## SnN₃ (No. 166)
DFT-PBEsol results
formation energy: 0.7 eV/atom

## GaAl₂BN₄ (No. 121)
PET-OMat-S (machine-learned potential) results
formation energy: -1.0 eV/atom

## BeZnSeTe (P3m1)
DFT-PBEsol results
formation energy: -0.5 eV/atom

## Ge₃Si₅ (No. 115)
PET-OMAD-S (machine-learned potential) results
formation energy: 0.0 eV/atom

## Zr₃TiC₄ (No. 221)
PET-OMAD-S (machine-learned potential) results
formation energy: -0.9 eV/atom

## Nb₂CN (No. 156)
DFT-PBEsol results
formation energy: -0.4 eV/atom

## chalcopyrite CuAlTe₂
DFT-PBEsol results
formation energy: -0.3 eV/atom

## In2GaAsSb2 (I-4m2)
r2SCAN+rVV10 results
remark: doubtful: it includes the strain energy of another functional's geometry
formation energy: -0.2 eV/atom

## W2MoN3 (P-6m2)
DFT-PBEsol results
formation energy: -0.4 eV/atom

## double perovskite Ba₂MgWO₆ (No. 225)
TPSS results
remark: doubtful: it includes the strain energy of another functional's geometry
formation energy: -2.8 eV/atom

## Mo₂AsP (No. 187)
DFT-PBEsol results
formation energy: -0.5 eV/atom

## NbTiCN (No. 156)
DFT-PBEsol results
formation energy: -0.8 eV/atom